Calculated properties

* VCa2O4 in P4_2/ncm: r²SCAN+U theoretical E_g^dir 1.13 eV
* TlAcSe2 in I41/amd: r²SCANh theoretical E_g^dir 2.44 eV, crystal density 7.26 g/cc, formation energy ΔE_cp relative to the most competing phases 35 meV/atom
* ReBi2O6F in Cc: HSE theoretical E_g^dir 3.73 eV
* Fe5CaO8 in I-4m2: r²SCAN+U theoretical E_g^dir 1.98 eV
* kalininite (Cr2ZnS4): r²SCAN+rVV10 theoretical E_g^dir 1.02 eV
* dehydroxylated pyrophyllite (Al2Si4O11) in P-1: r²SCAN+rVV10 theoretical E_g^dir 4.84 eV
* Li5Na2O2Cl3 in I4/mmm: HSE theoretical E_g^dir 5.92 eV
* C3H7O3Br in P1: r²SCAN+D4 theoretical E_g^dir 3.86 eV